| Formula | System | Functional | Remark | Result |
|---|---|---|---|---|
| reaction Al(CH3CH(CH2)CH3)3* → Al(CH3CH(CH2)CH3)2* + CH3CH(CH2)CH3* on Al-terminated RuAl(100) precovered with 1.9 (EtCp) per nm² | 1.61 nm² surface supercell | r2SCAN+rVV10//rev-vdW-DF2 | the same calculation in rev-vdW-DF2 missed its lab check on clean surfaces' barriers; counts from the reactant's rearranged layer; the top may be too high, as its layer is in a higher form than the reactant's; the search may have missed a lower arrangement of the layer; any barrier to entering the layer is left out | transition-state energy referenced to the vapour-phase reactant 0.13 eV |
| zinc-blende ZnTe | Cl(Te)–P(Te), charge 0, Cs symmetry, atom: the defect's Cl, with 3 Zn as neighbours | r2SCAN | - | highest local vibrational mode (LVM) frequency with only this atom allowed to move 132 cm-1; second-highest vibrational wavenumber from the single-atom partial Hessian (all other atoms frozen) 124 cm-1; Einstein-oscillator wavenumber ν̃_E for one atom vibrating along its axis of smallest force constant in an otherwise rigid lattice 110 cm-1 |
| α-cristobalite SiO2(101) with 4.9 single silanols per nm² | reaction O-AlMe2* + glycol → O-AlMe(OCH2CH2OH)* + CH4 (co-reactant's ligand exchange; following O-H* + AlMe3 → O-AlMe2* + CH4; the grafted Al is bonded to one O and one OH of the surface), 1.63 nm² cell | RPBE//r2SCAN+rVV10 | not checked against measurements | E(separated products) − E(separated reactants) -1.07 eV; E_rxn at the preferred site among those considered (non-interacting reactants to non-interacting products) -1.85 eV; reaction energy ΔEr before product desorption, referenced to the separated reactants -1.00 eV; gaseous product desorption energy -0.07 eV |
| reaction Ru(chd)(CO)3* → Ru(chd)(CO)2* + CO* on Ru(10-11) | chd: 1,3-cyclohexadiene | RPBE//rev-vdW-DF2 | this method puts whole depositions too far uphill | ΔrE for separately adsorbed species -0.86 eV |